SrV2O6 (strontium metavanadate) (C2/c, No. 15), mobile electrons | HSE06 with spin–orbit coupling | Seebeck coefficient at 600 K (doping 1e+18 per cm³): -797 μV/K | Seebeck coefficient at 600 K (doping 1e+19 per cm³): -599 μV/K | Seebeck coefficient at 600 K (doping 1e+20 per cm³): -402 μV/K | Seebeck coefficient at 600 K (doping 1e+21 per cm³): -212 μV/K
Th3N4 (thorium(IV) nitride) (R-3m, No. 166), valence-band holes | r2SCAN with spin–orbit coupling | Seebeck coefficient at 600 K (doping 1e+18 per cm³): 689 μV/K | Seebeck coefficient at 600 K (doping 1e+19 per cm³): 491 μV/K | Seebeck coefficient at 600 K (doping 1e+20 per cm³): 293 μV/K | Seebeck coefficient at 600 K (doping 1e+21 per cm³): 101 μV/K
Si2CN4 (Aea2, No. 41), valence-band holes | HSE06 with spin–orbit coupling | Seebeck coefficient at 600 K (doping 1e+18 per cm³): 812 μV/K | Seebeck coefficient at 600 K (doping 1e+19 per cm³): 614 μV/K | Seebeck coefficient at 600 K (doping 1e+20 per cm³): 417 μV/K | Seebeck coefficient at 600 K (doping 1e+21 per cm³): 227 μV/K
AgTaO7Se2 (Cmcm, No. 63), mobile electrons | HSE06 with spin–orbit coupling | Seebeck coefficient at 600 K (doping 1e+18 per cm³): -709 μV/K | Seebeck coefficient at 600 K (doping 1e+19 per cm³): -511 μV/K | Seebeck coefficient at 600 K (doping 1e+20 per cm³): -313 μV/K | Seebeck coefficient at 600 K (doping 1e+21 per cm³): -127 μV/K
BaTiSe3 (barium titanium selenide) (P63/mmc, No. 194), mobile electrons | HSE06 with spin–orbit coupling | Seebeck coefficient at 600 K (doping 1e+18 per cm³): -34 μV/K | Seebeck coefficient at 600 K (doping 1e+19 per cm³): -42 μV/K | Seebeck coefficient at 600 K (doping 1e+20 per cm³): -95 μV/K | Seebeck coefficient at 600 K (doping 1e+21 per cm³): -49 μV/K
ordered In2Se0.5S2.5 (Pmmn, No. 59), valence-band holes | r2SCAN with spin–orbit coupling (remark: The undoped crystal's own electrons and holes change the coefficient by 10 μV/K or more up to 10¹⁹ per cm³ at 900 K, and the second set's often at heavier doping and lower temperature too. Those values hang on the gap, and on giving electrons and holes the same relaxation time. r2SCAN usually makes a gap too narrow. HSE06 gives these bands a gap of 1.27 eV) | Seebeck coefficient at 600 K (doping 1e+18 per cm³): 678 μV/K | Seebeck coefficient at 600 K (doping 1e+19 per cm³): 482 μV/K | Seebeck coefficient at 600 K (doping 1e+20 per cm³): 289 μV/K | Seebeck coefficient at 600 K (doping 1e+21 per cm³): 124 μV/K
alpha-SrSiO3 (C2/c), electrons | HSE06 with spin–orbit coupling | Seebeck coefficient at 600 K (doping 1e+18 per cm³): -485 μV/K | Seebeck coefficient at 600 K (doping 1e+19 per cm³): -290 μV/K | Seebeck coefficient at 600 K (doping 1e+20 per cm³): -118 μV/K
ordered Ba0.2Sr0.8Te (I4/mmm, No. 139), mobile electrons | HSE06 with spin–orbit coupling | Seebeck coefficient at 600 K (doping 1e+18 per cm³): -543 μV/K | Seebeck coefficient at 600 K (doping 1e+19 per cm³): -347 μV/K | Seebeck coefficient at 600 K (doping 1e+20 per cm³): -167 μV/K | Seebeck coefficient at 600 K (doping 1e+21 per cm³): -45 μV/K
Ag5YBa2S6 (C2/m, No. 12), mobile electrons | r2SCAN with spin–orbit coupling | Seebeck coefficient at 600 K (doping 1e+18 per cm³): -539 μV/K | Seebeck coefficient at 600 K (doping 1e+19 per cm³): -343 μV/K | Seebeck coefficient at 600 K (doping 1e+20 per cm³): -164 μV/K | Seebeck coefficient at 600 K (doping 1e+21 per cm³): -37 μV/K
brucite magnesium hydroxide, valence-band holes | HSE06 with spin–orbit coupling | Seebeck coefficient at 600 K (doping 1e+18 per cm³): 834 μV/K | Seebeck coefficient at 600 K (doping 1e+19 per cm³): 636 μV/K | Seebeck coefficient at 600 K (doping 1e+20 per cm³): 438 μV/K | Seebeck coefficient at 600 K (doping 1e+21 per cm³): 244 μV/K
TmNbO4 (C2/c), electrons | r2SCAN with spin–orbit coupling | Seebeck coefficient at 600 K (doping 1e+18 per cm³): -775 μV/K | Seebeck coefficient at 600 K (doping 1e+19 per cm³): -577 μV/K | Seebeck coefficient at 600 K (doping 1e+20 per cm³): -380 μV/K | Seebeck coefficient at 600 K (doping 1e+21 per cm³): -195 μV/K
BiSbF8 (P21/m, No. 11), mobile electrons | HSE06 with spin–orbit coupling | Seebeck coefficient at 600 K (doping 1e+18 per cm³): -582 μV/K | Seebeck coefficient at 600 K (doping 1e+19 per cm³): -384 μV/K | Seebeck coefficient at 600 K (doping 1e+20 per cm³): -198 μV/K | Seebeck coefficient at 600 K (doping 1e+21 per cm³): -66 μV/K
NbLaSr2O6 (P21/c, No. 14), valence-band holes | r2SCAN with spin–orbit coupling (remark: The holes are so heavy that they may hop rather than move in bands, which the calculation assumes) | Seebeck coefficient at 600 K (doping 1e+18 per cm³): 825 μV/K | Seebeck coefficient at 600 K (doping 1e+19 per cm³): 627 μV/K | Seebeck coefficient at 600 K (doping 1e+20 per cm³): 428 μV/K | Seebeck coefficient at 600 K (doping 1e+21 per cm³): 228 μV/K
Sc3SnB (Pm-3m), electrons | r2SCAN with spin–orbit coupling (remark: The undoped crystal's own electrons and holes change the coefficient by 10 μV/K or more up to 10²¹ per cm³ at 300 K, up to 10²¹ at 600 K and up to 10²¹ at 900 K, and the second set's often at heavier doping and lower temperature too. Those values, of which some even have their sign reversed, hang on the overlap, and on giving electrons and holes the same relaxation time. r2SCAN can close a real gap. HSE06 gives these bands no gap) | Seebeck coefficient at 600 K (doping 1e+18 per cm³): 37 μV/K | Seebeck coefficient at 600 K (doping 1e+19 per cm³): 36 μV/K | Seebeck coefficient at 600 K (doping 1e+20 per cm³): 33 μV/K | Seebeck coefficient at 600 K (doping 1e+21 per cm³): -12 μV/K
W2AgYO8 (C2/m, No. 12), valence-band holes | HSE06 with spin–orbit coupling | Seebeck coefficient at 600 K (doping 1e+18 per cm³): 734 μV/K | Seebeck coefficient at 600 K (doping 1e+19 per cm³): 536 μV/K | Seebeck coefficient at 600 K (doping 1e+20 per cm³): 338 μV/K | Seebeck coefficient at 600 K (doping 1e+21 per cm³): 138 μV/K
ScCuBi2S5 (Cmc21, No. 36), mobile electrons | HSE06 with spin–orbit coupling | Seebeck coefficient at 600 K (doping 1e+18 per cm³): -577 μV/K | Seebeck coefficient at 600 K (doping 1e+19 per cm³): -382 μV/K | Seebeck coefficient at 600 K (doping 1e+20 per cm³): -211 μV/K | Seebeck coefficient at 600 K (doping 1e+21 per cm³): -73 μV/K
YLiS2 (R-3m, No. 166), mobile electrons | HSE06 with spin–orbit coupling | Seebeck coefficient at 600 K (doping 1e+18 per cm³): -604 μV/K | Seebeck coefficient at 600 K (doping 1e+19 per cm³): -407 μV/K | Seebeck coefficient at 600 K (doping 1e+20 per cm³): -216 μV/K | Seebeck coefficient at 600 K (doping 1e+21 per cm³): -71 μV/K
AgBO2 (I-42d), electrons | HSE06 with spin–orbit coupling | Seebeck coefficient at 600 K (doping 1e+18 per cm³): -490 μV/K | Seebeck coefficient at 600 K (doping 1e+19 per cm³): -295 μV/K | Seebeck coefficient at 600 K (doping 1e+20 per cm³): -122 μV/K
C10H24BrN2NaO5 (C2, No. 5), mobile electrons | HSE06 with spin–orbit coupling | Seebeck coefficient at 600 K (doping 1e+18 per cm³): -675 μV/K | Seebeck coefficient at 600 K (doping 1e+19 per cm³): -478 μV/K | Seebeck coefficient at 600 K (doping 1e+20 per cm³): -288 μV/K | Seebeck coefficient at 600 K (doping 1e+21 per cm³): -132 μV/K
RbAl(NH2)4 (P4/n), electrons | HSE06 with spin–orbit coupling | Seebeck coefficient at 600 K (doping 1e+18 per cm³): -474 μV/K | Seebeck coefficient at 600 K (doping 1e+19 per cm³): -279 μV/K | Seebeck coefficient at 600 K (doping 1e+20 per cm³): -111 μV/K
InNa3Cl6 (P-31c, No. 163), valence-band holes | r2SCAN with spin–orbit coupling (remark: The holes are so heavy that they may hop rather than move in bands, which the calculation assumes) | Seebeck coefficient at 600 K (doping 1e+18 per cm³): 859 μV/K | Seebeck coefficient at 600 K (doping 1e+19 per cm³): 661 μV/K | Seebeck coefficient at 600 K (doping 1e+20 per cm³): 463 μV/K | Seebeck coefficient at 600 K (doping 1e+21 per cm³): 265 μV/K
InAsTe3 (P21/m, No. 11), mobile electrons | r2SCAN with spin–orbit coupling (remark: The undoped crystal's own electrons and holes change the coefficient by 10 μV/K or more up to 10¹⁹ per cm³ at 300 K, up to 10²⁰ at 600 K and up to 10²⁰ at 900 K, and the second set's often at heavier doping and lower temperature too. Those values, of which some even have their sign reversed, hang on the overlap, and on giving electrons and holes the same relaxation time. r2SCAN can close a real gap. HSE06 gives these bands a gap of 0.09 eV) | Seebeck coefficient at 600 K (doping 1e+18 per cm³): -32 μV/K | Seebeck coefficient at 600 K (doping 1e+19 per cm³): -42 μV/K | Seebeck coefficient at 600 K (doping 1e+20 per cm³): -94 μV/K
MgIn2SnAs4 (I-42m), holes | r2SCAN with spin–orbit coupling (remark: The undoped crystal's own electrons and holes change the coefficient by 10 μV/K or more up to 10¹⁸ per cm³ at 600 K and up to 10¹⁹ at 900 K, and the second set's often at heavier doping and lower temperature too. Those values hang on the gap, and on giving electrons and holes the same relaxation time. r2SCAN usually makes a gap too narrow. HSE06 gives these bands a gap of 0.85 eV) | Seebeck coefficient at 600 K (doping 1e+18 per cm³): 573 μV/K | Seebeck coefficient at 600 K (doping 1e+19 per cm³): 389 μV/K | Seebeck coefficient at 600 K (doping 1e+20 per cm³): 208 μV/K | Seebeck coefficient at 600 K (doping 1e+21 per cm³): 87 μV/K
BaZrO3 (barium zirconate) (R-3c, No. 167), mobile electrons | r2SCAN with spin–orbit coupling | Seebeck coefficient at 600 K (doping 1e+18 per cm³): -634 μV/K | Seebeck coefficient at 600 K (doping 1e+19 per cm³): -437 μV/K | Seebeck coefficient at 600 K (doping 1e+20 per cm³): -247 μV/K | Seebeck coefficient at 600 K (doping 1e+21 per cm³): -98 μV/K